DFT results

- SrSbO2Cl(010) (space group P21/m), 8.3 Å thick film: SCAN+rVV10 computed band gap 3.48 eV
- FeNiTe (space group P-3m1), 2D sheet, 1L: rVV10 formation energy 0.03 eV/atom
- Ta2Mo2CN(11-20) (space group P-3m1), 9.3 Å thick film: MVS density of states within about 0.2 eV of the Fermi level 0.553 states/eV per atom
- Sc3Cu2Zn3 (space group P-62m), Hg dopant on a Zn site (Hg_Zn), 1 out of 9: PBEsol density of states within about 0.4 eV of the Fermi level 0.793 states/eV per atom
- glaserite-type K3NaMo2O8 (space group P-3m1): DD-RSH-CAM computed widest gap near the Fermi level 8.918 eV, computed gap between filled and empty levels 8.918 eV
- RaBe2P2(100) (space group I4/mmm), 7.5 Å thick film: r2SCAN electron affinity 3.55 eV
- BaLa2Te4 (space group Cmcm), As dopant on a Te site (As_Te) (next to 2 Ba and 2 La), 1 out of 16: PBEsol substitution energy 2.02 eV
- Hf2SSe3 (space group Pmn21), 2D sheet, N = 3 layers: PET-OMAD-S+D3(BJ) (machine-learned potential) cleavage energy 0.69 J/m2
- Ba2Au4ZnGe3 (space group P-4m2): HSE06 bulk modulus 68 GPa
- TaCrGe(10-10) (space group P-62m), 5.8 Å thick film: HSE06 density of states within about 0.2 eV of the Fermi level 0.376 states/eV per atom, spin polarisation near the Fermi level -53.80 %, largest spin moment on one atom 3.061 μB
- Ag6Mo2O7F3Cl (space group P3m1), H dopant on an O site (H_O) (site 2 of 3), 1 out of 14: r2SCAN+rVV10 (remark: doubtful: it includes the strain energy of another functional's geometry) substitution energy 3.34 eV
- CoAgCu (space group P2/m): HSE06 density of states within about 0.4 eV of the Fermi level 0.259 states/eV per atom, spin polarisation near the Fermi level -22.31 %, largest spin moment on one atom 2.293 μB